First-principles data

According to r2SCAN meta-GGA, Ni on the Cu site at the (112)[1-10] symmetric tilt grain boundary in θ-CuAl2 (substituting on the most compressed Cu site, one solute atom per 0.83 nm²) (remark: not checked against measurements) has an E_seg relative to a substitutional site in bulk CuAl2 (negative if bound) of -0.21 eV.